1. Si-I, Se on a lattice site complexed with a Si vacancy, charge +1, spin 1/2, about Cs symmetry, nucleus: Si with 3 Si at 2.34 Å, with the most spin: PBEsol on HSE06 geometries (remark: the isotropic part lacks core polarization) A_iso(²⁹Si) -219 MHz, ²⁹Si anisotropic hyperfine parameter b (with A∥ = a + 2b) -40.6 MHz
2. α-quartz SiO₂, C substituting for Si complexed with P substituting for Si, charge 0, spin 1/2, about C1 symmetry, nucleus: Si with 4 O at 1.61 to 1.62 Å, 2.89 Å from the atom with the most spin: DD-PBE0 on HSE06 geometries (remark: this charge is never the stable one; the isotropic part lacks core polarization) A_iso(²⁹Si) -6.99 MHz, ²⁹Si anisotropic hyperfine parameter b (with A∥ = a + 2b) -1.68 MHz
3. 4H-SiC (P6₃mc), Cr substituting for Si, 4H polytype, charge +1, spin 1/2, on the hexagonal site of Si, about C1 symmetry, nucleus: Si with 4 C at 1.87 to 1.91 Å, 3.11 Å from the atom with the most spin: PBEsol on HSE06 geometries (remark: the isotropic part lacks core polarization) A_iso(²⁹Si) -33.0 MHz, ²⁹Si anisotropic hyperfine parameter b (with A∥ = a + 2b) -2.67 MHz
4. beta-Si3N4 (P63/m), Mn on Si's site, charge +1, spin 1, about Cs symmetry, nucleus: Si with 4 N at 1.72 to 1.75 Å, 2.95 Å from the atom with the most spin, mean of 2 alike: r2SCAN on HSE06 geometries (remark: the isotropic part lacks core polarization) A_iso(²⁹Si) -7.78 MHz, ²⁹Si anisotropic hyperfine parameter b (with A∥ = a + 2b) -1.10 MHz
5. Si₂N₂O (Cmc2₁), Fe substituting for Si, charge +1, spin 3/2, about C1 symmetry, nucleus: Si with 1 O at 1.61 Å and 3 N at 1.71 to 1.75 Å, 3.04 Å from the atom with the most spin: PBEsol on HSE06 geometries (remark: the ground state is unsure; the isotropic part lacks core polarization) A_iso(²⁹Si) -6.62 MHz, ²⁹Si anisotropic hyperfine parameter b (with A∥ = a + 2b) -1.00 MHz